Simulation summary

We ran r2SCAN on YNi2Ir3 (P6/mmm) and found that its reflectance at a wavelength of 450 nm is 63 %, its reflectance at a wavelength of 550 nm is 65 %, its reflectance at a wavelength of 633 nm is 68 % and its reflectance at a wavelength of 650 nm is 67 %.
We ran r2SCAN on Y2CoAl (P4/mmm, tetragonal) and found that its reflectance at a wavelength of 450 nm is 52 %, its reflectance at a wavelength of 550 nm is 49 %, its reflectance at a wavelength of 633 nm is 50 % and its reflectance at a wavelength of 650 nm is 50 %.
We ran r2SCAN on BaSr2Ag2 (P4/mbm, tetragonal) and found that its reflectance at a wavelength of 450 nm is 58 %, its reflectance at a wavelength of 550 nm is 63 %, its reflectance at a wavelength of 633 nm is 60 % and its reflectance at a wavelength of 650 nm is 59 %.
We ran r2SCAN on Hf2Rh (Fd-3m) and found that its reflectance at a wavelength of 450 nm is 52 %, its reflectance at a wavelength of 550 nm is 47 %, its reflectance at a wavelength of 633 nm is 51 % and its reflectance at a wavelength of 650 nm is 52 %.
We ran r²SCAN+rVV10 on tantalum nickel sulfide (Cmcm, orthorhombic) and found that its reflectance at a wavelength of 450 nm is 37 %, its reflectance at a wavelength of 550 nm is 38 %, its reflectance at a wavelength of 633 nm is 36 % and its reflectance at a wavelength of 650 nm is 36 %.
We ran r²SCAN+rVV10 on Au2SnTe (P21/m) and found that its reflectance at a wavelength of 450 nm is 57 %, its reflectance at a wavelength of 550 nm is 61 %, its reflectance at a wavelength of 633 nm is 63 % and its reflectance at a wavelength of 650 nm is 63 %.
When Ba2SrIn3 (Cmmm, orthorhombic) is calculated with r2SCAN, the reflectance at a wavelength of 450 nm is 63 %, the reflectance at a wavelength of 550 nm is 63 %, the reflectance at a wavelength of 633 nm is 60 % and the reflectance at a wavelength of 650 nm is 59 %.
When TaPd12Sn3 (P4/mmm, tetragonal) is calculated with r2SCAN, the reflectance at a wavelength of 450 nm is 59 %, the reflectance at a wavelength of 550 nm is 65 %, the reflectance at a wavelength of 633 nm is 65 % and the reflectance at a wavelength of 650 nm is 65 %.
When Mg6Ga2N (Fm-3m, cubic) is calculated with r2SCAN, the reflectance at a wavelength of 450 nm is 59 %, the reflectance at a wavelength of 550 nm is 55 %, the reflectance at a wavelength of 633 nm is 48 % and the reflectance at a wavelength of 650 nm is 50 %.
When LiLa2Rh4P3 (P-4m2) is calculated with r2SCAN, the reflectance at a wavelength of 450 nm is 45 %, the reflectance at a wavelength of 550 nm is 44 %, the reflectance at a wavelength of 633 nm is 45 % and the reflectance at a wavelength of 650 nm is 47 %.
We ran r2SCAN on La2Au4ZnAl3 (P-4m2, tetragonal) and found that its reflectance at a wavelength of 450 nm is 53 %, its reflectance at a wavelength of 550 nm is 56 %, its reflectance at a wavelength of 633 nm is 55 % and its reflectance at a wavelength of 650 nm is 58 %.
We ran r2SCAN on Th6Cd7 (Pbam, orthorhombic) and found that its reflectance at a wavelength of 450 nm is 72 %, its reflectance at a wavelength of 550 nm is 72 %, its reflectance at a wavelength of 633 nm is 72 % and its reflectance at a wavelength of 650 nm is 73 %.
We ran r2SCAN on La6Ga2N (C2/m) and found that its reflectance at a wavelength of 450 nm is 56 %, its reflectance at a wavelength of 550 nm is 56 %, its reflectance at a wavelength of 633 nm is 56 % and its reflectance at a wavelength of 650 nm is 57 %.
When Mg3Pd3Ga (R-3m, rhombohedral) is calculated with r2SCAN, the reflectance at a wavelength of 450 nm is 41 %, the reflectance at a wavelength of 550 nm is 71 %, the reflectance at a wavelength of 633 nm is 79 % and the reflectance at a wavelength of 650 nm is 79 %.
When Ti11Sb5 (I422, tetragonal) is calculated with r2SCAN, the reflectance at a wavelength of 450 nm is 43 %, the reflectance at a wavelength of 550 nm is 47 %, the reflectance at a wavelength of 633 nm is 54 % and the reflectance at a wavelength of 650 nm is 55 %.
We ran r2SCAN on CaAg2Al5 (Immm, orthorhombic) and found that its reflectance at a wavelength of 450 nm is 68 %, its reflectance at a wavelength of 550 nm is 64 %, its reflectance at a wavelength of 633 nm is 61 % and its reflectance at a wavelength of 650 nm is 61 %.